Computed values

hexagonal NaPd6Si4 (sodium palladium silicide) in P-6m2, No. 187 by r²SCAN => Pd 4d contribution to N(EF) in states per eV per Pd atom 0.16, Si 3p contribution to N(EF) in states per eV per Si atom 0.35
belovite-type NaSr3Gd(PO4)3F by r²SCAN => slope of Eg versus pressure 53.7 meV/GPa, computed ∂Eg/∂(ln V) -4.39 eV, computed direct-gap volume deformation potential aV -4.51 eV, volume scaling exponent of the magnetic moment 0.00, bulk modulus under hydrostatic loading 81.8 GPa